compound	space group	system	functional	calculated minimum direct band gap [eV]	lab value
monoclinic TiGe₂O₆	C2, no. 5	ε_biax = +0.75% in the (001) plane	WC	3.983	-
SnSe2	-	sheet	HSE06	1.876	-
Ruddlesden-Popper barium orthoplumbate	I4/mmm, no. 139	-	TASK	2.592	-
MgCl2	P63/mmc	-	HSE06@PBE	5.361	MgCl2 (R-3m): band gap 9.2 eV